Calculated properties

Crystal, Space group, System, Functional, Result
trigonal As2 Hg1 O6, No. 162, "biaxial ε∥ = +2.25%, (0001) plane", PBE+D4, lowest q = 0 optical phonon frequency ν_opt (minus sign if imaginary) 94.22 cm⁻¹
Ga2TeSe, R3m, -, PET-OMat-S+D3(BJ) (machine-learned potential), V/N 27.2 A^3/atom
InPO4, P3121, -, SevenNet-0 (machine-learned potential), lowest q = 0 optical phonon frequency ν_opt (minus sign if imaginary) 36.68 cm⁻¹
orthorhombic ordered Sc0.8In0.2N, No. 71, "biaxial ε∥ = -0.75%, (100) plane", PET-OMat-S+D3(BJ) (machine-learned potential), V/N 11.4 A^3/atom
Cu1 I1 Te2, -, isolated sheet, HSE06 hybrid DFT, ionization potential (IP) 5.82 eV
Ge4SSe3, Pm, -0.5% biaxial strain in the (001) plane, rev-vdW-DF2, V/N 22.8 A^3/atom
rhombohedral Al1 Ga1 In2 Se6, No. 146, -, DFT (PBEsol), formation energy from the elements -0.53 eV/atom
CuAu-ordered Ga0.5Al0.5As, -, -, PBE+D3, V/N 23.4 A^3/atom